Calculated properties

oxygen vacancy near the a-Al2O3/a-InGaZnO4 interface, 1.4 Å into the amorphous Al2O3 from interface 2, total charge +2, reaction: H in the O vacancy + H on a nearby anion → the vacancy + H2 / r²SCAN + transition-state theory with a kT/h prefactor (remark: one path at one site in one model; the start differs between HSE06 and r2SCAN; not checked against measurements) / log10 of the forward rate constant (s⁻¹) from the ZPE-corrected barrier at 125 °C: -2.2 / log10 of the forward rate constant (s⁻¹) from the ZPE-corrected barrier at 400 °C: 4.2
monoclinic HfO2 (space group P21/c), C on O's site next to a vacancy of O, charge -1, spin 1/2, on the O site with 4 Hf at a mean 2.20 Å and the O site with 3 Hf at a mean 2.08 Å, about C1 symmetry, nucleus: Hf with 6 O at 2.09 to 2.29 Å and 1 C at 2.17 Å, 6.12 Å from the atom with the most spin / PBEsol on HSE06 geometries (remark: hardly checked against measurements for such a metal; the orbital term is left out, and may be large; the isotropic part lacks core polarization) / ¹⁷⁷Hf Fermi contact hyperfine interaction: 28.2 MHz / ¹⁷⁷Hf anisotropic hyperfine parameter b (A∥ = a + 2b): 1.39 MHz
cubic nickel monoaluminide (NiAl) (space group Pm-3m), unsupported Ø 1.46 nm nanowire with [110] axial orientation, made, 58 atoms/cell, cell formula Al29Ni29, 300 K, I ∥ wire axis / RPBE on rescaled r²SCAN geometries (remark: not checked against measurements; a slightly lower magnetic state may exist) / conductance in the ballistic limit: 13.7 G₀ / area-normalized ballistic conductance: 0.608 ×10¹⁵ S/m² / ballistic conductance per unit area relative to bulk: 0.609 / conductivity normalised by its bulk value at the same constant τ: 0.347
4H-silicon carbide, v_C–v_Si complex, hk pair with h on the Si sublattice and k on the C sublattice, net magnetic moment 1 μB when the charge is +1 and 2 μB when it is 0 / DD-r²SCAN (remark: the spin is unsure; may be a broken-symmetry spin state; such values missed their lab check) / vertical emission energy for radiative electron capture at charge state +1: 1.98 eV / vertical defect-to-conduction-band transition energy, initial charge 0: 2.52 eV / Eem for hole capture at q = 0 (vertical, if radiative): 0.98 eV / vertical hole photoionization energy of the defect in charge state +1: 1.52 eV
amorphous InGaZnO4 generated with a cooling rate of 270 K/ps, 11 O atoms (those within 4 Å of the defect) at an O vacancy holding one H (charge +1; as H on metal; the missing O was bonded to 1 In and 2 Ga; nearest metals Ga at 1.8 Å, Ga at 2.0 Å, In at 2.5 Å, In at 3.2 Å and Zn at 3.2 Å) / r2SCAN (remark: not checked against measurements; a learned potential made the glass; includes a lasting rearrangement of the glass; without the cell's charged background, about 0.2 eV higher per unit of positive charge) / average initial-state O 1s core-level binding energy shift relative to the same atoms in the defect-free structure: 0.34 eV
gas-phase dissociative ionization e⁻ + InMe(NEtMe) → InMe⁺ + NEtMe + 2 e⁻ / r²SCAN-D4//ωB97X-D3(BJ) (remark: not checked against measurements) / thermochemical threshold at 0 K: 8.32 eV
second transition state in the aqueous cleavage of the Si-O bond of Si(OPO(OH)2)(OSiH3)2-OSiH3 (a cluster model of SiO2) by water, 3 further explicit waters, in pure water, associative path; at this point: H transfer / ωB97M-V/SMD//B3LYP-D4 / Wiberg bond index of the Si–O bond to the leaving group: 0.65 / IAO-derived charge of the silicon center: 1.87 e / IAO charge on the leaving O: -0.99 e
excess oxygen atom in a-W2C, in one cell, at the most stable site, with nearby atoms W 2.07, W 2.08, W 2.12, W 2.14, W 2.19 Å away / r2SCAN (remark: a learned potential made the glass) / O vibrational frequency (frozen host, lowest of three modes): 419 1/cm / second-highest of the three vibrational frequencies of O in the frozen host: 452 1/cm / ν_max of the three O modes (host fixed): 598 1/cm
gallium nitride (GaN), Fe_Ga–v_N complex, charge +3, spin 5/2, about C3v symmetry, nucleus: Fe with 4 N at 1.90 to 2.33 Å and 3 Ga at 2.71 Å, part of the defect and with the most spin / HSE06 / Voronoi atomic spin population ρ: 4.077 electrons / s-orbital spin population in the atom's PAW sphere: 0.037 electrons / atomic p spin population ρp (PAW sphere): 0.080 electrons / d-orbital spin population in the atom's PAW sphere: 3.856 electrons
magnesium oxide (MgO), point defect Sn_Mg, zero net charge / r²SCAN + T-matrix and Boltzmann transport (remark: this method missed its lab check) / defect density required to reduce the lattice thermal conductivity by 10% at 300 K: 1.7e+19 per cm³ / defect density required to reduce the lattice thermal conductivity by 50% at 300 K: 2.5e+20 per cm³
H_i in a-In-Ga-Zn-O (In:Ga:Zn = 2:2:1), structure 3, 168 atoms per cell / HSE06 (relaxed in HSE06) + transition-state theory with r²SCAN prefactors (remark: a learned potential made the glass; the activation energy is too high, to judge by measurements) / Ea from an Arrhenius fit of the defect diffusivity over 100–400 °C, charge state +1: 1.23 eV / log10 D0 (cm²/s), q = +1, 100–400 °C: -1.8
elementary step CH2CHC* + * → CHCHC* + H* on Mo3Si(110) with Si termination / harmonic transition-state theory on optB88-vdW//rev-vdW-DF2 (remark: the same calculation in rev-vdW-DF2 missed its lab check on barriers) / decadic logarithm of the forward rate coefficient in s⁻¹ at 200 °C: 4.9 / decadic logarithm of the forward rate coefficient in s⁻¹ at 300 °C: 6.3 / decadic logarithm of the forward rate coefficient in s⁻¹ at 400 °C: 7.3 / base-10 logarithm of the per-site reverse rate constant in s⁻¹ at 300 °C and unit coverages: 7.3
reaction cyclo[CCCHCHCH]* → CHCHCCCH* on Co/Si-terminated CoSi(100) precovered with 16.2 Si per nm², simulation cell of 1.17 nm² in the surface plane / r²SCAN+rVV10//rev-vdW-DF2 (remark: the same calculation in rev-vdW-DF2 missed its lab check on clean surfaces' barriers; the surface itself rearranges; the layer rearranges into a lower form than its reference; the barrier may be far too high, as the path may not begin at the reactant's lowest pose; the layer is metastable; the slab's lower magnetic state isn't used) / reaction barrier measured from the adsorbed reactant: 2.93 eV
elementary step CH3F* + * → CH3* + F* on Al3Ta(110) with Al termination / harmonic transition-state theory on RPBE//rev-vdW-DF2 / decadic logarithm of the forward rate coefficient in s⁻¹ at 200 °C: 8.1 / decadic logarithm of the forward rate coefficient in s⁻¹ at 300 °C: 9.0 / decadic logarithm of the forward rate coefficient in s⁻¹ at 400 °C: 9.6 / base-10 logarithm of the per-site reverse rate constant in s⁻¹ at 300 °C and unit coverages: -10.0 / log10 of the reaction probability per incident gas molecule at 300 °C: -6.4
clean W(110) surface, reaction [C5H7O2]* + Hf(NMe2)4 → NMe2* + [C5H7O2]Hf(NMe2)3* (Hf(NMe2)4 = tetrakis(dimethylamido)hafnium) at a full inhibitor layer of acetylacetone (enol) (bound by Hacac → C5H7O2* + ½ H2; 2.7 per nm²), 1.48 nm² supercell, gas pressure 10 Pa / transition-state theory on optB88-vdW//r²SCAN+rVV10 (remark: not checked against measurements; from a constrained structure, not a true saddle; the final products' energy is unknown; with estimated vibrations) / log10 of net reaction events per site per second at 150 °C, disregarding competing reactions: -32.3 / log10 of net reaction events per site per second at 250 °C, disregarding competing reactions: -27.5 / log10 of net reaction events per site per second at 350 °C, disregarding competing reactions: -24.1
cubic nickel disilicide (NiSi2) (space group Fm-3m), no deviation from stoichiometry / PBEsol + transition-state theory with r²SCAN vibrations (remark: the same calculation in r2SCAN missed its lab check on diffusion in compounds; which defect holds an off-stoichiometry is unsure; leaves out a mechanism that could be faster) / activation energy for net-transport (non-tracer) diffusion of whole formula units at 300 °C: 2.99 eV / log10 of the mass-transport (not tracer) diffusion coefficient of whole formula units in cm²/s at 100 °C: -38.6 / log10 of the mass-transport (not tracer) diffusion coefficient of whole formula units in cm²/s at 300 °C: -24.6 / log10 of the mass-transport (not tracer) diffusion coefficient of whole formula units in cm²/s at 400 °C: -20.7
gaseous ReCl⁺, sextet, cation of: rhenium monochloride / ωB97X-D3(BJ) / net atomic charge of rhenium in the Hirshfeld scheme: 0.95 e / net atomic charge of chlorine in the Hirshfeld scheme: 0.05 e / Hirshfeld atomic spin population of rhenium: 4.71 / Hirshfeld atomic spin population of chlorine: 0.29
(101) surface of α-cristobalite SiO2 with 4.9 Q³ silanols/nm², band of the Si-O stretch of OH bonded to Si (mixed with the motion of the slab's own bonds; the higher in wavenumber of 2 such; one mode per cell) at the reacting site after the step O-H* + SiMe2(NMe2)2 → O-SiMe(NMe2)2* + CH4, lateral cell size 1.6 nm² / rev-vdW-DF2 (remark: such values missed their lab check in r2SCAN+rVV10; the product may have lower forms) / harmonic wavenumber: 929 1/cm
single silver atom on the (0001) face of ruthenium / r²SCAN+rVV10 (remark: the program warned about an electronic state) / nearest-neighbor Ru distance at the saddle point of the minimum-barrier hop: 2.66 Å / adatom z coordinate at the saddle point of the easiest hop, with the clean surface's topmost atom at z = 0: 2.25 Å / Bader charge at the saddle point of the lowest-barrier hop: 0.05 e / adatom local spin magnetic moment, magnitude, by Hirshfeld analysis at the saddle of the minimum-barrier hop: 0.00 μB
two-atom system of uncharged Al and Xe in free space, most stable electronic state found / scalar-relativistic r²SCAN / energy gap between the two lowest electronic configurations found at 0.25 Å: 0.43 eV / energy gap between the two lowest electronic configurations found at 0.3 Å: 0.44 eV / energy gap between the two lowest electronic configurations found at 0.35 Å: 0.06 eV / energy gap between the two lowest electronic configurations found at 0.4 Å: 0.30 eV / energy gap between the two lowest electronic configurations found at 0.45 Å: 0.08 eV / energy gap between the two lowest electronic configurations found at 0.5 Å: 0.79 eV
SiOCN glass (H atomic fraction 11%, model stoichiometry Si40O40N18C10H14), one CO molecule, at one cell's bottleneck, in a ring of 8 Si, 1 C, 2 N and 5 O atoms, centred 2.18 Å from the nearest atom of the undisturbed glass, closest contact C to H 2.36 Å / transition-state theory on r²SCAN+rVV10 (remark: not checked against measurements; the glass is a bond-switching model; for the intact gas, which may also react with the glass; uncertain by an order of magnitude or more; a real film may be far more permeable) / log_10 of the 25 °C dilute-gas permeability through that cell, expressed in mol s⁻¹ m⁻¹ Pa⁻¹: -19.9 / log_10 of the 200 °C dilute-gas permeability through that cell, expressed in mol s⁻¹ m⁻¹ Pa⁻¹: -18.2 / log_10 of the 400 °C dilute-gas permeability through that cell, expressed in mol s⁻¹ m⁻¹ Pa⁻¹: -17.3
elementary step H2* → 2H* on Mo(110) in the presence of 1.1 C6H6* per nm², simulation cell of 1.75 nm² in the surface plane / r²SCAN+rVV10//rev-vdW-DF2 (remark: the same calculation in rev-vdW-DF2 missed its lab check on clean surfaces' barriers) / reaction barrier measured from the adsorbed reactant: 0.07 eV / reverse activation energy relative to the separately adsorbed products: 1.25 eV / apparent activation energy relative to the gas-phase reactant: -0.41 eV
amorphous Ga-Zn oxide (Ga:Zn = 2:1), Ga atom (neighbours O at 1.82, 1.82, 1.89 and 2.02 Å; nearest metal Zn at 2.84 Å; 4.64 Å from the defect) at an O vacancy holding one H (charge 0; as H on metal; the missing O was bonded to 2 Ga and 1 Zn; nearest metals Ga at 1.8 Å, Ga at 2.1 Å, Zn at 2.4 Å, Ga at 3.6 Å and Ga at 3.6 Å) / HSE06 on r²SCAN geometries (remark: not checked against measurements; a learned potential made the glass; it may ionize in a larger cell; this method's Ga and In couplings were 30 to 70% too small in two measured radicals; the isotropic part lacks core polarization; this form is never the stable one in HSE06) / Ga-69 isotropic HFCC: 180 MHz / principal ⁶⁹Ga hyperfine coupling constant of smallest magnitude: 176 MHz / intermediate-magnitude principal value of the ⁶⁹Ga hyperfine tensor: 177 MHz / ⁶⁹Ga hyperfine tensor eigenvalue of greatest magnitude: 187 MHz
bare TiN(100), surface Ti atom (bonded to 5 N, and to N of the adsorbate; 0.1 Å below the adsorbate-free surface's top heavy atom) beside intact adsorbed HNMe2, coverage 0.86 per nm² / PBEsol ΔSCF on r²SCAN+rVV10 geometries (remark: its lab check passed, but had no case like this) / XPS chemical shift of Ti 2p3/2 from the substrate component: 0.13 eV